DFT results

strontium iridium oxide (Sr2IrO3) in No. 71 by DFT (r2SCAN) → net spin moment 0.00 μB per atom
yttrium aluminum rhodium oxide (Y8Al7RhO24) in No. 2 by r2SCAN0 → net spin moment 0.00 μB per atom
niobium beryllium germanide (Nb2BeGe) in No. 38 by DFT (r2SCAN) → net spin moment 0.00 μB per atom
calcium molybdenum oxide (Ca3MoO6) in No. 14 by HSEsol → net spin moment 0.00 μB per atom